With DFT-HSE06, we obtain for the (0 0 1) surface plane of Hf2TiN2 (C2/m, no. 12) (11.3 Å slab) a calculated energy gap of 0.00 eV.
With DFT-HSE06, we obtain for the (0001) surface of Rh3Pt (P63/mmc) (8.8 Å film) (remark: doubtful: it includes the strain energy of another functional's geometry) a surface formation energy of 1.91 J/m2.
With DFT-PBEsol, we obtain for Ge substituting for Al (site 2 of 3) in Ga5Al3Sb8 (Cm) (1 in 6) a calculated E_LUMO − E_HOMO of 0.000 eV.
With PBEsol+U, we obtain for neutral O at an interstitial site in Ca2Mg3Zn (R-3m, no. 166) (supercell of 24 atoms) a DOS within ~0.4 eV of E_F of 0.595 states/eV per atom.
Calculations on the (0 1 0) surface plane of TaV5C6 (C2/m, no. 12) (8.9 Å slab) with HSEsol (remark: doubtful: it includes the strain energy of another functional's geometry) yield a surface formation energy of 3.35 J/m2.
With PET-OMat-S (machine-learned potential), we obtain for a neutral Zn vacancy (next to 1 Ta, 5 Zn and 8 Zr) in Zr5TaZn4 (P4/mmm, no. 123) (supercell size: 40 atoms, reference: pure elements) an energy of formation of 1.55 eV.
Calculations on the (1 0 0) surface plane of Mg2Zn3S5 (Imm2, no. 44) (7.7 Å slab) with r2SCAN+D4 yield a surface formation energy of 0.68 J/m2.
Calculations on Zn4As5P3 (P1, no. 1) with TASK yield a median ħω of optical transitions of 5.153 eV.
With PET-MAD-S 1.6 (machine-learned potential), we obtain for a neutral S vacancy in HfZrCS (R3m, no. 160) (supercell size: 28 atoms, reference: pure elements) an energy of formation of 4.54 eV.
With HSE12+SOC, we obtain for the (110) surface of InGaAsSb (P2221) (17.3 Å film) a CBM depth below vacuum of 3.96 eV.
Calculations on Mn2Cu2N (P4/mmm, no. 123) with DFT-r2SCAN yield a volume of 11.9 A^3/atom.
With DFT-r2SCAN, we obtain for a neutral F vacancy (site 1 of 2) in Li2PtF6 (P42/mnm) (36-atom cell, from the pure elements) an energy of formation of 3.45 eV.
Calculations on a neutral O vacancy (site 2 of 4) in Mn2CuAs2O8 (P-1, no. 2) (supercell of 26 atoms) with DFT-HSE06 (remark: doubtful) yield a calculated largest energy gap near the Fermi level of 1.115 eV, a calculated E_LUMO − E_HOMO of 1.115 eV, a total spin moment m_s of the cell of 18 μ_B and a largest atomic spin magnetic moment of 4.571 μ_B.
Calculations on pyrite-type GeN2 with DFT-HSE06 yield a calculated largest energy gap near the Fermi level of 3.955 eV and a calculated E_LUMO − E_HOMO of 3.955 eV.
With mBEEF, we obtain for Hf2Ir6B (Fm-3m) a ΔH_f of -0.89 eV atom⁻¹.
With optB88-vdW, we obtain for a Cd atom occupying a Mg lattice site in SrMgTiPt2 (I-4m2, no. 119) (substitution level 1/5) (remark: doubtful: it includes the strain energy of another functional's geometry) a substitution energy E_sub of 0.72 eV.